With RPBE//rev-vdW-DF2, we obtain for the reaction Ru(chd)* → Ru(cyclo[CH2CHCHCHCHCH])* + H* on Ru(10-11) (chd: 1,3-cyclohexadiene) (remark: this method puts whole depositions too far uphill) an energy change of the surface reaction, each species adsorbed on its own of -0.35 eV.
With r²SCAN+rVV10, we obtain for the reaction [C3H4F3S]* + MoO2Cl2 → Cl* + [C3H4F3S]MoO2Cl at a full inhibitor layer of CF3C2H4SH (bound by CF3C2H4SH + OH* → C3H4SF3* + H2O; 2.7 per nm²) on a-Al₂O₃ slab with 7.2 surface OH per nm² (1.11 nm² cell) (remark: not checked against measurements; one patch of a glass that a learned potential made; the slab has a lower form) a ΔE, separated reactants → separated products of 0.00 eV.
With rev-vdW-DF2, we obtain for Si* + MoCl₅* → SiCl* + MoCl₄* on Si-terminated tetragonal MoSi₂(112) (remark: this method puts whole depositions too far uphill; the surface itself rearranges) an energy change of the surface reaction, each species adsorbed on its own of 0.08 eV.
With rev-vdW-DF2, we obtain for the reaction MoCp(CO)2(NO)* → Mo(cyclo[CCHCHCHCH])(CO)2(NO)* + H* on Mo(111) (remark: this method puts whole depositions too far uphill) an energy change of the surface reaction, each species adsorbed on its own of 0.32 eV.
With rev-vdW-DF2 on r²SCAN+rVV10 geometries, we obtain for the reaction Si-CH3 + H2O → Si-OH + CH4 of one molecule with one Si-CH3 bond in a-SiCN:H (39 at.% H, Si₃₆N₂₂C₂₈H₅₄) (at one 1.87 Å bond picked as typical, with the attacked Si bonded to 2 N and 2 C, and the leaving C to 3 H and 1 Si at angles of 110°, 111° and 113° to the bond) (remark: the same calculation in r2SCAN+rVV10 missed its lab check on reaction energies; the glass is a bond-switching model) an energy of reaction (referenced to the free gas and pristine glass, with the byproduct desorbed to the gas phase, negative when favorable) of -1.08 eV.
With HSE06-D3(BJ)//r²SCAN+rVV10, we obtain for the reaction Hf(NMe2)4 → HfC8H24N4(H)* (in which the surface's O-H bond parts, with what it took from the surface in brackets; Hf(NMe2)4 = tetrakis(dimethylamido)hafnium) at a full inhibitor layer of pyrrole (bound by pyrrole + OH* → C4H4N* + H2O; 3.3 per nm²), less one molecule per cell, on a-HfO₂ slab with 6.7 surface OH per nm² (1.19 nm² cell) (remark: not checked against measurements; a product has no bond to the surface, and might desorb; one patch of a glass that a learned potential made) a reaction energy from the separated reactants to the adsorbed products of -1.98 eV.
Calculations on the surface reaction CH₃CH₂CH₂CH₃_ads → CH₃CH₂CH₂CH₂_ads + H_ads on NiSi(111), Ni/Si termination with RPBE//rev-vdW-DF2 (remark: not checked against measurements) yield an energy change of the surface reaction, each species adsorbed on its own of -0.66 eV.
With optB88-vdW//rev-vdW-DF2, we obtain for H₂* + Cl* → HCl* + H* on the mixed aluminum–cobalt-terminated (110) surface of CoAl (remark: not checked against measurements) an energy change of the surface reaction, each species adsorbed on its own of 0.64 eV.